Calculated properties

| Crystal | Symmetry | experimental value | Theory | Result |
|---|---|---|---|---|
| rhombohedral PbNiTeO<sub>6</sub> | R3 | - | r2SCAN+U | ρ 6.41 g/cm³; energy relative to the most stable decomposition products 81 meV per atom |
| tetragonal Mg<sub>2</sub>FeIr<sub>5</sub>B<sub>2</sub> | P4/mbm | - | r2SCAN | ρ 14.07 g/cm³; energy relative to the most stable decomposition products -53 meV per atom; cohesive energy 6.10 eV per atom; electronic DOS g(E<sub>F</sub>) 0.27 per eV per atom |
| Ca2CoGe2 | C2/m | - | r2SCAN | ρ 4.51 g/cm³; energy relative to the most stable decomposition products 78 meV per atom; cohesive energy 3.86 eV per atom; electronic DOS g(E<sub>F</sub>) 0.32 per eV per atom |
| monoclinic La<sub>2</sub>CrMoO<sub>6</sub> | P2<sub>1</sub>/c | - | r2SCAN | ρ 6.93 g/cm³; energy relative to the most stable decomposition products 47 meV per atom; cohesive energy 6.39 eV per atom |
| tetragonal Lu<sub>2</sub>Be<sub>2</sub>SiO<sub>7</sub> | P-42<sub>1</sub>m | - | r2SCAN | ρ 6.92 g/cm³; energy relative to the most stable decomposition products -2 meV per atom; cohesive energy 6.81 eV per atom |
| trigonal Sr<sub>3</sub>CdPb<sub>2</sub> | P-3m1 | - | r2SCAN | ρ 6.48 g/cm³; energy relative to the most stable decomposition products 46 meV per atom; cohesive energy 2.61 eV per atom; electronic DOS g(E<sub>F</sub>) 0.51 per eV per atom |
| gurimite (barium orthovanadate) | - | density 5.14 g/cm³ (hexagonal, 298 K) | r2SCAN | ρ 5.16 g/cm³; energy relative to the most stable decomposition products -141 meV per atom; cohesive energy 6.08 eV per atom |
| tetragonal Cs<sub>2</sub>TlInTe<sub>4</sub> | I-42m | - | r2SCAN+rVV10 | ρ 5.81 g/cm³; energy relative to the most stable decomposition products 6 meV per atom; cohesive energy 2.88 eV per atom |
| Mn7O12 | P-1 | - | r2SCAN+U | ρ 4.64 g/cm³; energy relative to the most stable decomposition products 16 meV per atom |
| orthorhombic FeNiBe<sub>6</sub> | Pmmm | - | r2SCAN | ρ 4.20 g/cm³; cohesive energy 4.21 eV per atom; electronic DOS g(E<sub>F</sub>) 0.224 per eV per atom |
| CaLa3Mn4O12 | Pm | - | r2SCAN | ρ 6.23 g/cm³; energy relative to the most stable decomposition products -9 meV per atom; cohesive energy 5.98 eV per atom; electronic DOS g(E<sub>F</sub>) 0.09 per eV per atom |
| orthorhombic Li<sub>2</sub>MgGeSe<sub>4</sub> | Pmn2<sub>1</sub> | Li2MgGeSe4 (orthorhombic): density 3.686 g/cm³ (single crystal, 153 K, calculated from X-ray cell) | PBE | ρ 3.56 g/cm³; energy relative to the most stable decomposition products -10 meV per atom; cohesive energy 3.29 eV per atom |
| triclinic Pb(AsF<sub>6</sub>)F | P-1 | - | r2SCAN+rVV10 | ρ 6.04 g/cm³; energy relative to the most stable decomposition products -127 meV per atom; cohesive energy 3.86 eV per atom |
| tetragonal SrMnCoSi<sub>2</sub> | P4/mmm | - | r2SCAN | ρ 4.84 g/cm³; energy relative to the most stable decomposition products 67 meV per atom; cohesive energy 4.25 eV per atom; electronic DOS g(E<sub>F</sub>) 0.39 per eV per atom |
| InLiP2Sr | No. 14 | - | PBE | ρ 3.85 g/cm³; energy relative to the most stable decomposition products -55 meV per atom; cohesive energy 3.29 eV per atom |
| MgNiCuSb | F-43m | - | r2SCAN | ρ 7.30 g/cm³; cohesive energy 3.26 eV per atom; electronic DOS g(E<sub>F</sub>) 0.197 per eV per atom |
| PbVO3 | P4/nmm | - | r2SCAN | ρ 6.61 g/cm³; energy relative to the most stable decomposition products 159 meV per atom; cohesive energy 5.20 eV per atom; electronic DOS g(E<sub>F</sub>) 0.30 per eV per atom |
| rhombohedral Mg<sub>2</sub>TaVIr<sub>4</sub> | R-3m | - | PBE | ρ 14.39 g/cm³; cohesive energy 6.19 eV per atom; electronic DOS g(E<sub>F</sub>) 1.07 per eV per atom |
| cubic vanadium monoxide (VO) | Pm-3m | VO (Fm-3m): density 5.55 g/cm³ (298 K), cohesive energy 1195 kJ/mol, or 6.193 eV per atom (heats of formation) | r2SCAN | ρ 5.62 g/cm³; cohesive energy 5.95 eV per atom; electronic DOS g(E<sub>F</sub>) 0.488 per eV per atom |
| tetragonal NbCo<sub>4</sub>Pt<sub>3</sub> | P-4m2 | - | r2SCAN | ρ 14.11 g/cm³; cohesive energy 5.56 eV per atom; electronic DOS g(E<sub>F</sub>) 0.581 per eV per atom |
| monoclinic NbSCl | P2<sub>1</sub>/m | - | r2SCAN+rVV10 | ρ 4.30 g/cm³; energy relative to the most stable decomposition products 73 meV per atom; cohesive energy 5.17 eV per atom; electronic DOS g(E<sub>F</sub>) 0.34 per eV per atom |
| Na2BeH4 | Fddd | - | r2SCAN | ρ 1.26 g/cm³; energy relative to the most stable decomposition products 24 meV per atom; cohesive energy 2.47 eV per atom |
| rhombohedral FeCrO<sub>3</sub> | R3c | FeCrO3 (R-3c): density 5 g/cm³ | PBE+U | ρ 5.06 g/cm³ |
| cubic magnesium nitrate (Mg(NO<sub>3</sub>)<sub>2</sub>) | Pa-3 | density 2.3 g/cm³ (cubic, approximate) | r2SCAN+rVV10 | ρ 2.34 g/cm³; energy relative to the most stable decomposition products -159 meV per atom; cohesive energy 4.16 eV per atom |